We ran MS-PBEl on orthorhombic PdCu5TiY (Pmm2, No. 25) (remark: doubtful: it includes the strain energy of another functional's geometry) and found that its ΔE_mix vs. Pmm2 YTiPd6 and Pmm2 YTiCu6 is -21.73 meV per atom.